Calculated properties

Task: estimate the HSE06 ΔSCF on r²SCAN+rVV10 geometries result for a C atom (bonded to 2 H, O and C; one of 3 alike) of intact adsorbed Al(OEt)3 on (101)-oriented α-cristobalite SiO₂ with a single-silanol surface concentration of 4.9 × 10¹⁴ cm⁻² (surface coverage 0.61 nm⁻²) (remark: not checked against measurements).
Answer: core-level C 1s binding-energy shift (relative to C bonded to 2 H, O and C in gaseous Al(OEt)3) -0.34 eV

Task: estimate the HSE06 ΔSCF on r²SCAN+rVV10 geometries result for a C atom (bonded to 2 O and C) of intact adsorbed acetic acid on hydroxylated m-HfO₂(1̄11) surface with terminal OH, bridging OH and H₂O coverages of 2.3, 2.3 and 2.3 nm⁻² (surface coverage 0.76 nm⁻²) (remark: not checked against measurements; at best metastable, as a reacted form is lower; less sure, as electrons probably drifted into a level that the hole pulls down).
Answer: C 1s core-electron binding energy shift (ΔCEBE) relative to C bound to 2 O and C in an isolated AcOH molecule -0.95 eV